* TiN(001)/a-SiO2/TiN(001) (+1.7 O/nm²), Ti atom (bonded to 5 N at 1.98 to 2.25 Å and 1 Si at 2.98 Å; 2.2 Å from the defect's centre; in the electrode's outer plane) at an O vacancy (2.0 Å into the amorphous SiO2 from the electrode's outer plane) in a stack: LAK ΔSCF on r²SCAN geometries (remark: atoms' shifts narrowly missed their lab check; one small model of the interface) Ti 2p binding energy shift with respect to the same atom without the defect -0.15 eV
* beta-trisilicon tetranitride, B on the Si site complexed with Ti on the Si site, charge -1, atom: Ti with 5 N at 1.85 to 2.77 Å, part of the defect: r²SCAN ΔSCF (remark: such values missed their lab check, which had only other elements) ΔEB(Ti 2p) relative to Ti_Si (q = 0) -0.61 eV, initial-state Ti 2p binding-energy shift with respect to the Ti_Si defect with charge 0 -0.57 eV, final-state screening term in ΔEB(Ti 2p) relative to Ti_Si(q = 0) -0.04 eV
* bixbyite diindium trioxide in Ia-3, Ti on the In site complexed with an O interstitial, charge +1, on the In site with 6 O at 2.13 to 2.23 Å, atom: Ti with 7 O at 1.97 to 2.15 Å, part of the defect: r²SCAN ΔSCF (remark: such values missed their lab check, which had only other elements) ΔEB(Ti 2p) relative to Ti_In (q = +1) -0.07 eV, initial-state Ti 2p binding-energy shift with respect to the Ti_In defect with charge +1 -0.04 eV, final-state screening term in ΔEB(Ti 2p) relative to Ti_In(q = +1) -0.03 eV
* wurtzite aluminium nitride in P63mc, Ti on the Al site complexed with Y on the Al site, charge +1, atom: Ti with 4 N at 1.88 to 1.96 Å, part of the defect: PBEsol ΔSCF on r²SCAN geometries (remark: such values missed their lab check, which had only other elements) ΔEB(Ti 2p) relative to Ti_Al (q = +1) -0.18 eV